Computed values

hexagonal wurtzite Al₀.₆₇Sc₀.₃₃N(0001) slab between the Ti-terminated (111) surfaces of two TiN electrodes shorted together, 8 cation planes thick, ordered alloy with zigzag chains of the minority cation, rock-salt TiN strained to the film, abrupt single-domain model, W replacing the metal in the electrode's first plane at the top interface, P pointing toward the top interface
functional: PBEsol on r2SCAN+rVV10 geometries
remark: not checked against measurements; the electrode is strained by up to 5.6%; an electrode reconstructed
top-interface electron barrier change from the unmodified interface: -0.32 eV

a shorted capacitor of wurtzite Al0.67Sc0.33N (0001) between Pt(111) electrodes, 8 cation planes thick, ordered alloy with zigzag chains of the rarer cation, fcc Pt strained to fit the film, abrupt single-domain model, with Nb in place of the metal of the electrode's first plane at its top interface, polarized away from the top interface
functional: PBEsol on r2SCAN+rVV10 geometries
remark: not checked against measurements; an electrode reconstructed
top-interface electron barrier change from the unmodified interface: -0.93 eV

shorted FeCAP made of (001)-oriented Pca21 Hf₀.₅Zr₀.₅O₂ and (111)-oriented, titanium-terminated TiN electrodes, 8 cation planes, ordered alloy model, TiN in the rock-salt structure strained to fit the film, abrupt interfaces with a single polar domain, P counted from cubic fluorite, top-interface first electrode plane with its metal swapped for W, polarized toward the top interface
functional: r2SCAN+rVV10
remark: not checked against measurements; the reference film became distorted at an interface
top-interface electron barrier change from the unmodified interface: 1.21 eV

Mo(110)/w-Al₀.₆₇Sc₀.₃₃N(0001)/Mo(110) capacitor in short circuit, 8 cation planes thick, ordered alloy with zigzag chains of the rarer cation, bcc Mo strained to fit the film, abrupt single-domain model, with W in place of the metal of the electrode's first plane at its top interface, polarized toward the top interface
functional: TASK on r2SCAN+rVV10 geometries
remark: not checked against measurements
top-interface electron barrier change from the unmodified interface: 0.09 eV